Crystal	Space group	System	Functional	Result
HfZr2Ni4Bi4	Fmm2	neutral Ni vacancy, 33-atom cell	DFT-HSE06	computed largest Eg near the Fermi energy 0.383 eV; computed energy gap between occupied and unoccupied states 0.383 eV
Ru2CoNi2Al3	R3m	-	DFT-r2SCAN	computed band-gap energy 0.00 eV
Pt4PdNi5	P4/mmm	(101) surface, 10.6 Å film	DFT-HSE06	density of states N(E) averaged over approximately EF ± 0.2 eV 0.318 states/eV per atom; spin polarisation of the electronic states near the Fermi level -25.60 %; maximum site-projected spin moment 1.457 μB
Ba2Se3	I41md, tetragonal	(110) face, 12.8 Å slab	HISS+SOC	EA 3.07 eV